{"formula": "Y2MoO3(SeO3)3", "sg": "P-1", "case": "point defect Zr_Y, site multiplicity 2, Wyckoff letter i, coordinates 0.2, 0.18, 0.17", "xc": "r2SCAN with HSE06 band edges", "remark": "further charges may be stable", "free-to-bound emission linewidth at room temperature (hole capture in charge state 0) [eV]": 0.64}